Calculated properties

PbZrO4 [I41md] was studied in hybrid DFT (HSE06), where its calculated Eg^dir equals 2.28 eV, its calculated SOC-corrected band gap equals 2.30 eV and its calculated Eg^dir (with SOC) equals 2.30 eV.
hexagonal GdYH2I4 [P-6m2] was studied in r2SCAN+rVV10, where its bulk modulus equals 26 GPa.